Calculated properties

r²SCAN+rVV10 predicts that initially bare anatase TiO2(101), after replacing 2.6 O per nm² by S (simulation cell with a 1.16 nm² cross-section parallel to the surface) has a highest occupied energy level in the top half of the slab with respect to vacuum of -6.89 eV and a vacuum-referenced CBM projected on the upper half of the slab of -5.42 eV.
binary-encounter-Bethe (BEB) theory on Hartree-Fock orbitals with an ωB97M-V threshold predicts that gaseous MoO2Cl(NEtMe) (name: chloro(ethylmethylamido)dioxomolybdenum) (remark: not checked against measurements; Hartree-Fock's electronic state may differ from DFT's) has an electron collisional ionisation rate coefficient in a Maxwellian plasma with kT_e = 2 eV of 2.3e-16 m³/s, an electron collisional ionisation rate coefficient in a Maxwellian plasma with kT_e = 3 eV of 2.2e-15 m³/s, an electron collisional ionisation rate coefficient in a Maxwellian plasma with kT_e = 5 eV of 1.7e-14 m³/s and an electron collisional ionisation rate coefficient in a Maxwellian plasma with kT_e = 10 eV of 1.1e-13 m³/s.
RPBE at r²SCAN's lattice predicts that the chlorine–hydrogen complex (Cl_C–H_i) in 4H-carborundum in P6_3mc (4H polytype, charge +2, Cs symmetry, local vibrational mode: the highest of 3, mainly a stretch of Si-H) (remark: the structure may be metastable in r2SCAN) has an ω_harm of 2223 cm⁻¹.
ωB97X-D3(BJ) gives gaseous SiFBr2I (name: dibromofluoroiodosilane) a d(Si–F) of 1.585 Å, a center-to-ligand Si-Br separation of 2.178 Å, a d(Si–I) of 2.383 Å, a Br–Si–Br angle of 110 deg, a θ(Br–Si–F) of 108 deg and a θ(Br–Si–I) of 111 deg.
RPBE predicts that F migration in bulk fcc Al (remark: the same calculation in r2SCAN missed its lab check) has an activation energy for migration of the F–vacancy pair on Al sites of 0.87 eV and a migration barrier of the interstitial F of 0.43 eV.
r²SCAN+rVV10 predicts that the reaction O-Ru(EtCp)* + H2O + H2O → O-Ru(OH)* + EtCpH + H2O (co-reactant's ligand exchange; following O-H* + Ru(EtCp)(dmpd) → O-Ru(EtCp)* + Hdmpd; the grafted Ru is bonded to one O and one OH of the surface; dmpd = 2,4-dimethylpentadienyl) on α-cristobalite SiO2(101) with single silanols (one OH per surface Si) at 4.9 per nm² (cell cross-section 1.63 nm² parallel to the surface) (remark: this method missed its lab check on barriers; a lower path may exist; a spin crossing wasn't calculated) has a surface reaction barrier from the adsorbed reactant, E_act of 1.37 eV and an energy of the transition state above the separated reactants of -0.33 eV.
PBEsol gives migration of the iron interstitial in wurtzite gallium mononitride (path: the lowest for long-range travel within one plane, charge +2) (remark: the supercell may bias an open shell's anisotropy; not checked against measurements) a slope of migration energy vs. tensile biaxial strain in the (001) plane of -32 meV/%, a lowest (signed) strain coefficient of the migration energy among orientations, under uniaxial tension along [100] of -24 meV/% and a (∂Em/∂ε)_max over orientations, uniaxial stress along [100], tension positive of 7 meV/%.
RPBE on r²SCAN geometries predicts that gold diffusion by exchange with a vacancy in Ti2N (dititanium nitride) in P4_2/mnm (on the Ti sublattice, in a pair with one Ti vacancy) (remark: not checked against measurements; the host rearranges differently round the pair and the lone vacancy) has a binding energy of the solute–vacancy pair (positive values mean binding) of 1.38 eV.